- Ca₃YTi₄O₁₂ [Pm, No. 6]: r²SCAN+rVV10 (remark: the magnetic order is undecided) net magnetic moment μ 0.0 μ_B/atom
- AgMg2GaSe4 [I-42m]: r²SCAN+rVV10 net magnetic moment μ 0.0 μ_B/atom
- Ni₇Ge [Fm3̄m, No. 225]: PBEsol net magnetic moment μ 0.3 μ_B/atom
- ZnBe₂Se₃ [Cc, No. 9]: r²SCAN+rVV10 net magnetic moment μ 0.0 μ_B/atom
- CuSeCN [R3m]: HSE06 net magnetic moment μ 0.0 μ_B/atom
- LuZn₃As₃ [P6₃/mmc, No. 194]: HSE06 net magnetic moment μ 0.0 μ_B/atom
- AgMg₂AlTe₄ [I4̄, No. 82]: HSE06 net magnetic moment μ 0.0 μ_B/atom
- Cu4MnTe4 [I-42m]: r2SCAN net magnetic moment μ 0.4 μ_B/atom
- ScZrOsIr [F4̄3m, No. 216]: r2SCAN net magnetic moment μ 0.0 μ_B/atom
- Ta₄Co₂C [Fd3̄m, No. 227]: r2SCAN net magnetic moment μ 0.5 μ_B/atom
- NdPd₃Se₄ [Pm3̄n, No. 223]: r2SCAN (remark: 4f moments left out) net magnetic moment μ 0.0 μ_B/atom
- Sr3CaTi4O12 [C2]: r²SCAN+rVV10 net magnetic moment μ 0.0 μ_B/atom
- SrBi₆V₄O₂₀ [P1̄, No. 2]: r2SCAN net magnetic moment μ 0.0 μ_B/atom
- phenakite-type lithium molybdate: r2SCAN net magnetic moment μ 0.0 μ_B/atom
- Ca₄MnO₅ [C2/m, No. 12]: r2SCAN net magnetic moment μ 0.0 μ_B/atom
- SrZn [Cmcm, No. 63]: r2SCAN (remark: the magnetic order is undecided) net magnetic moment μ 0.1 μ_B/atom
- Ba₂P₆O₁₇ [P2₁, No. 4]: r²SCAN+rVV10 net magnetic moment μ 0.0 μ_B/atom
- Bi₆WO₁₂ [R3̄, No. 148]: r2SCAN net magnetic moment μ 0.0 μ_B/atom
- palladium sulfite [P2₁/m, No. 11]: r²SCAN+rVV10 net magnetic moment μ 0.0 μ_B/atom
- Mg₂HgTe₃ [P3m1, No. 156]: r2SCAN net magnetic moment μ 0.0 μ_B/atom
- Sc₂CdN [Cmcm, No. 63]: r2SCAN net magnetic moment μ 0.0 μ_B/atom
- Na₁₀SrSn₁₂ [I4̄3m, No. 217]: r²SCAN+rVV10 net magnetic moment μ 0.0 μ_B/atom
- BaRhCd [C2/m]: r2SCAN net magnetic moment μ 0.0 μ_B/atom
- CaHf₂P₃ [P3̄m1, No. 164]: r2SCAN net magnetic moment μ 0.0 μ_B/atom